Calculated properties

Q: What does DFT (PBEsol) give for NiRuGeSi (P2$_{1}$, #4) (remark: without LO-TO splitting)?
A: The top optical phonon is 376 cm-1.

Task: estimate the DFT (PBE) result for LuScSbBi (R3m, #160) (remark: without LO-TO splitting).
Answer: top optical phonon 207 cm-1

Task: estimate the MACE-MPA-0 (machine-learned potential) result for ZnMnTe$_{2}$ (P$\bar{3}$m1, #164) (remark: without LO-TO splitting).
Answer: top optical phonon 143 cm-1

Task: estimate the DFT (PBEsol) result for Al2PAs (Pmn21) (remark: without LO-TO splitting).
Answer: top optical phonon 427 cm-1

Task: estimate the DFT (PBEsol) result for Cd$_{4}$MgSe$_{5}$ (I$\bar{4}$m2, #119) (remark: without LO-TO splitting).
Answer: top optical phonon 295 cm-1

Task: estimate the EAM (force field) result for Cu$_{5}$W (P6$_{3}$22, #182) (remark: without LO-TO splitting).
Answer: top optical phonon 264 cm-1

Task: estimate the PET-OMAD-S (machine-learned potential) result for NbAsP (C2/m, #12) (remark: without LO-TO splitting).
Answer: top optical phonon 382 cm-1

Task: estimate the DFT (PBE) result for TiHfS$_{4}$ (Pc, #7) (remark: without LO-TO splitting).
Answer: top optical phonon 395 cm-1

Task: estimate the PET-OMat-S (machine-learned potential) result for W$_{2}$VN$_{3}$ (Amm2, #38) (remark: without LO-TO splitting).
Answer: top optical phonon 610 cm-1

Q: What does PET-MAD-S 1.6 (machine-learned potential) give for Zn$_{2}$AsI (P3m1, #156) (remark: without LO-TO splitting)?
A: The top optical phonon is 266 cm-1.

Q: What does PET-OMAD-S+D3(BJ) (machine-learned potential) give for In$_{3}$Se$_{2}$S (Cm, #8) (remark: without LO-TO splitting)?
A: The top optical phonon is 299 cm-1.

Q: What does DFT (PBEsol) give for Pt$_{3}$Co$_{2}$Fe (P4/mmm, #123) (remark: without LO-TO splitting)?
A: The top optical phonon is 263 cm-1.

Q: What does DFT (PBE) give for CoCu2 (I4/mmm) (remark: without LO-TO splitting)?
A: The top optical phonon is 234 cm-1.

Q: What does DFT (PBEsol) give for Ti$_{2}$CO (R$\bar{3}$m, #166) (remark: without LO-TO splitting)?
A: The top optical phonon is 699 cm-1.

Q: What does SevenNet-l3i5 (machine-learned potential) give for Al$_{4}$CuRu (R$\bar{3}$m, #166) (remark: without LO-TO splitting)?
A: The top optical phonon is 269 cm-1.

Q: What does DFT (PBE) give for Zn$_{5}$S$_{4}$Se (R3m, #160) (remark: without LO-TO splitting)?
A: The top optical phonon is 322 cm-1.

Q: What does PET-OMat-S (machine-learned potential) give for WIrO$_{5}$ (Amm2, #38) (remark: without LO-TO splitting)?
A: The top optical phonon is 923 cm-1.

Task: estimate the MEAM (force field) result for Fe$_{2}$Mn (P$\bar{3}$m1, #164) (remark: without LO-TO splitting).
Answer: top optical phonon 256 cm-1

Task: estimate the Stillinger-Weber (force field) result for Zn$_{4}$CdS$_{5}$ (R3m, #160) (remark: without LO-TO splitting).
Answer: top optical phonon 463 cm-1

Task: estimate the PET-OMat-S+D3(BJ) (machine-learned potential) result for SnHf$_{2}$S$_{3}$Se$_{3}$ (Cm, #8) (remark: without LO-TO splitting).
Answer: top optical phonon 308 cm-1

Task: estimate the PET-MAD-S 1.6 (machine-learned potential) result for NiLiO$_{6}$I (P312, #149) (remark: without LO-TO splitting).
Answer: top optical phonon 689 cm-1

Q: What does PET-OMat-S (machine-learned potential) give for MnPBr (Pca2$_{1}$, #29) (remark: not the ground state; without LO-TO splitting)?
A: The top optical phonon is 338 cm-1.

Task: estimate the DFT (PBE) result for IrTiO$_{4}$ (P2$_{1}$/c, #14) (remark: without LO-TO splitting).
Answer: top optical phonon 626 cm-1

Task: estimate the PET-OMAD-S (machine-learned potential) result for IrAgSi2 (Pmn21) (remark: without LO-TO splitting).
Answer: top optical phonon 391 cm-1

Q: What does PET-OMat-S (machine-learned potential) give for VTiSi$_{4}$ (P2/c, #13) (remark: without LO-TO splitting)?
A: The top optical phonon is 446 cm-1.

Task: estimate the MACE-MPA-0 (machine-learned potential) result for ScZnAlO4 (R3m) (remark: without LO-TO splitting).
Answer: top optical phonon 726 cm-1

Q: What does DFT (PBEsol) give for PdPtGeSi (P2$_{1}$/m, #11) (remark: without LO-TO splitting)?
A: The top optical phonon is 367 cm-1.

Q: What does PET-OMAD-S (machine-learned potential) give for AlIn$_{4}$P$_{5}$ (I$\bar{4}$, #82) (remark: without LO-TO splitting)?
A: The top optical phonon is 402 cm-1.

Q: What does PET-OMAD-S (machine-learned potential) give for MoTiN (I$\bar{4}$m2, #119) (remark: without LO-TO splitting)?
A: The top optical phonon is 660 cm-1.

Q: What does MACE-MPA-0 (machine-learned potential) give for MoGeSi (Cmcm, #63) (remark: without LO-TO splitting)?
A: The top optical phonon is 340 cm-1.

Q: What does MACE-MPA-0 (machine-learned potential) give for Al$_{2}$ZnNi (P2$_{1}$/m, #11) (remark: without LO-TO splitting)?
A: The top optical phonon is 317 cm-1.

Q: What does PET-OMat-S+D3(BJ) (machine-learned potential) give for HgCd$_{4}$S$_{5}$ (R3m, #160) (remark: without LO-TO splitting)?
A: The top optical phonon is 295 cm-1.